Calculated properties

Q: What does LAK on r2SCAN geometries give for a Zn atom (neighbours O at 1.93, 1.95, 1.97 and 2.01 Å; nearest metal In at 3.11 Å; 2.96 Å from the defect) at interstitial H (charge 0; as H on metal; nearest metals In at 2.1 Å, In at 2.7 Å, In at 2.8 Å, Zn at 3.0 Å and In at 3.4 Å) in a-InGaZnO4 (low density, 5.53 g/cc) (remark: a learned potential made the glass; this form is never the stable one in HSE06)?
A: The s-orbital spin population in the atom's PAW sphere is -0.002 electrons, the np↑ − np↓ within the atomic PAW sphere is -0.003 electrons and the local d spin magnetization in the PAW sphere is 0.003 electrons.

Q: What does RPBE-D3//r2SCAN+rVV10 give for ZnEt2 adsorbed on amorphous SiO2 with 2.1 OSiMe3 and 2.1 OH per nm² (coverage 0.69 per nm², intact) (remark: not checked against measurements; one small patch, and a learned potential made the glass; the surface is metastable, as it has a lower form)?
A: The energy of adsorption, negative when adsorption is favorable is -0.77 eV.